Calculated properties

clean Ga-adatom GaN(0001)-(2×2) surface, reaction N2H4(g) → N2H3* + H* (dissociative adsorption; N2H3 goes to the Ga rest atom and H to the Ga adatom) at an adatom and the nearest rest atom (bare Ga and bare Ga), 1.05 nm² surface cell by transition-state theory on HSE06-D3(BJ)//r²SCAN+rVV10 (remark: r2SCAN+rVV10 missed its lab check on barriers) => log10 of the rate coefficient in s⁻¹ for crossing the barrier out of the adsorbed state at 700 °C 8.0, log10 of the rate coefficient in s⁻¹ for crossing the barrier out of the adsorbed state at 900 °C 9.0, log10 of the rate coefficient in s⁻¹ for crossing the barrier out of the adsorbed state at 1100 °C 9.7
SiO$_2$(101) (α-cristobalite) with a surface hydroxyl density of 4.9 nm⁻² in the form of single silanols, etch step (*O)2SiF2 + HF(g) → (*O)SiF3 + *OH (HF breaking the Si-O back bond, with a neighbouring group of the surface as the proton's relay; once the site has reacted with 1 HF), 1.63 nm² surface cell by transition-state theory on ωB97M-V//r²SCAN+rVV10 (remark: r2SCAN+rVV10 missed its lab check on barriers) => log10 of the pseudo-first-order rate constant in s⁻¹ per free site, from the gas at 1 Torr and 25 °C -18.3, log10 of the pseudo-first-order rate constant in s⁻¹ per free site, from the gas at 1 Torr and 250 °C -10.1, log10 of the pseudo-first-order rate constant in s⁻¹ per free site, from the gas at 1 Torr and 600 °C -5.7, log10 of the unimolecular rate constant in s⁻¹ at 25 °C, adsorbed state to transition state -15.8, log10 of the unimolecular rate constant in s⁻¹ at 250 °C, adsorbed state to transition state -4.2, log10 of the unimolecular rate constant in s⁻¹ at 600 °C, adsorbed state to transition state 2.0
Cl⁻-induced Ti–N scission under aqueous conditions in the Ti(OH)$_3$-NHTi(OH)$_3$ cluster model of an oxidized titanium nitride surface, explicit solvation by 3 further H2O, 1 mol dm⁻³ etchant, mechanism in which the metal first coordinates the new ligand by ωB97M-V/SMD//B3LYP-D4 (remark: this method missed its lab check; includes the metal's uptake of water; the metal may hold too few waters; forms with a further bridge, which can be much lower, were left out) => G$_{rel}$ of the product complex (25 °C, reference: infinitely separated reactants) -61.0 kJ mol⁻¹
amorphous-Al$_2$O$_3$/SnO(001) stack, Al atom (bonded to 5 O at 1.82 to 1.95 Å; 2.9 Å into the amorphous Al2O3 from the interface) in a stack by r²SCAN ΔSCF on HSE06+D3(BJ) geometries (remark: atoms' shifts narrowly missed their lab check; one small model of the interface; the frozen core made Al's shifts 12% off in test molecules) => E$_B$ − ⟨E$_B$⟩ for Al 2p (average taken inside the amorphous Al$_2$O$_3$) 0.80 eV